Computed values

crystal, symmetry, case, method, remark, result, expt.
Fe-Co-Ga compound Fe5CoGa2, Pbam, -, GGA-PBEsol, -, unit-cell edge length a 5.094 Å; length of lattice vector b 10.19 Å; unit-cell edge length c 3.572 Å; ρ 8.558 g/cm3; avg. NN distance r_NN 2.507 Å; shortest center-to-vertex distance in the Fe coordination polyhedron 2.511 Å, -
Pb2Ti4O9F2, C2/m, -2% biaxial strain in the (010) plane, PBE0, -, computed min. direct gap 4.751 eV, -
Mg8Pt4Pd2LiZn, P2/m, -, r²SCAN, -, "near-Fermi-level density of states (DOS, window half-width ≈ 0.4 eV) 0.313 states/eV per atom", -
MgCuGaTe3, Cm, -, WC, -, effective mass of electrons 0.08 mₑ, -
ordered Sr0.5Ca0.5Cu2O2, I-4m2, +2.25% shear strain between [100] and [001], HSE06, "doubtful: the cells may differ in a second way, such as a distortion that only some of them made, so their differences needn't come from the stated change", computed min. direct gap 3.018 eV; hole effective mass m_h* harmonically averaged over directions 3.667 mₑ; energy relative to the unstrained structure 0.022 meV atom⁻¹; shear stress τ 0.755 GPa, -
Zr-Pt-Mg compound ZrPt2Mg, P42/mmc, -, MS1, doubtful: it includes the strain energy of another functional's geometry, formation energy per atom -0.96 eV atom⁻¹, -
NaPb3Ta2O9 (sodium lead tantalum oxide), P-3m1, -, MACE-MPA-0 (machine-learned potential), -, volume per atom 14.5 Å³ per atom, -
Ti-Ir compound TiIr2, I41/amd, -, SevenNet-l3i5 (machine-learned potential), without LO-TO splitting, maximum zone-center phonon frequency (no LO-TO splitting) 253 cm-1, -
In2AlN2Sb, P-3m1, -, GGA-PBEsol, -, formation energy per atom -0.17 eV atom⁻¹, -
PbIBr2, C2/m, -, r2SCAN+D3(BJ), doubtful, hole effective mass m_h* harmonically averaged over directions 0.710 mₑ, -
Pt-Sn compound Pt8Sn, I4/mmm, -, r²SCAN, -, volume per atom 15.7 Å³ per atom, -
Dy4SiSe3, I4/mmm, -, PET-OMat-S (machine-learned potential), -, volume per atom 24.2 Å³ per atom, -
cubic NiO, -, -, r²SCAN, not the ground state, total magnetic moment per atom 1.00 μB/atom, -
WSnSe4 (tungsten tin selenide), Cm, -, HSE12+SOC, -, "near-Fermi-level density of states (DOS, window half-width ≈ 0.2 eV) 0.254 states/eV per atom", -
ordered AgAlS0.5Te1.5, P1, P1 order with 42% unlike pairs, HSE06, -, computed bandgap 1.88 eV, -
SmTlTe2, R-3m, -, GGA-PBEsol, -, volume per atom 34.0 Å³ per atom, -
Cs2NbVS4 (cesium niobium vanadium sulfide), P-6m2, -, LDA, -, formation energy per atom -1.40 eV atom⁻¹, -
C8H2Cl4O4, C2/m, -, rVV10, doubtful, hole effective mass m_h* harmonically averaged over directions 4.465 mₑ, -
Li-Zr-Co-Pb compound LiZrCoPb, P4/nmm, -, HSE12, -, computed bandgap 0.00 eV, -
As2O3, R3m, -1% uniaxial strain along [1-100], HSE06+D3, -, unit-cell edge length a 5.265 Å; ρ 3.570 g/cm3; avg. NN distance r_NN 1.791 Å; shortest center-to-vertex distance in the As coordination polyhedron 1.790 Å; distance from arsenic to the furthest atom in its first coordination sphere 1.795 Å; ⟨ε_⊥⟩ 0.338 %, unstrained As2O3 (phase not stated): density = 3.85 g/cm³
Al3SbO7, R3m, -, TASK, -, effective mass of electrons 0.70 mₑ, -
ordered LaRh2Ga0.5Al1.5, P-4m2, -, HSE06, -, "near-Fermi-level density of states (DOS, window half-width ≈ 0.2 eV) 0.411 states/eV per atom; shear modulus (VRH average) 35.22 GPa; isotropic Young's modulus in the Voigt–Reuss–Hill (VRH) scheme 96.37 GPa; c11 183.3 GPa; c12 86.96 GPa; c13 94.34 GPa", -
Nb-Mo-Ru compound Nb5MoRu4, P4/mmm, -, SevenNet-l3i5 (machine-learned potential), -, c44 48.08 GPa; polycrystalline Poisson's ratio ν (Hill average) 0.453, -
FeGaO4 (iron gallium oxide), I41md, -, HSE06, -, computed bandgap 0.66 eV, -